Simulation summary

## Nb
optB88-vdW results
bulk modulus: 171 GPa
lab value: bulk modulus = 170.2 GPa (bcc)

## In3N2As in P3m1
SevenNet-l3i5 (machine-learned potential) results
bulk modulus: 89 GPa

## ZrTa3C4 in R-3m
SevenNet-l3i5 (machine-learned potential) results
volume: 11.7 Å³ per atom

## CdHfMoO6 in P312
LDA+U results
calculated smallest direct gap: 2.540 eV

## YGa2AlP4 in Cm, pressure: 1.5 GPa
PET-OMat-S (machine-learned potential) results
volume: 22.9 Å³ per atom

## delafossite CuScO2 in R-3m
DFT (PBEsol) results
formation energy: -2.41 eV per atom

## Sn2GeSiO8 in Cmm2, biaxial ε∥ = +2%, (001) plane
DFT (PBE) results
lattice constant a: 6.616 Å
lattice constant b: 6.632 Å
lattice constant c: 6.001 Å
density: 5.879 g/cm³
mean distance to the nearest neighbour: 1.893 Å
shortest distance from O to its first shell of neighbours: 1.805 Å

## Al6Se7 in P21/m
DFT-LDA results
formation energy: -0.68 eV per atom

## Ga7AlP3As5 in Cm, +3% axial strain in the [001] direction
GFN1-xTB (tight binding) results
volume: 23.4 Å³ per atom

## Cs2AgAsBr6 in Fm-3m
optB88-vdW results
shear modulus (Hill average): 12.15 GPa
Young's modulus (Hill average): 31.76 GPa
elastic constant C11: 49.32 GPa
elastic constant C12: 16.60 GPa
elastic constant C44: 9.94 GPa

## CaZnZr2O6 in P4/mmm
DFT (PBEsol) results
formation energy: -2.59 eV per atom

## MnFePtNi in Pmmm, +1% biaxial strain in the (001) plane
DFT (PBE) results
lattice constant a: 3.695 Å
lattice constant b: 3.816 Å
lattice constant c: 3.744 Å
density: 11.47 g/cm³
mean distance to the nearest neighbour: 2.630 Å
shortest distance from Ni to its first shell of neighbours: 2.630 Å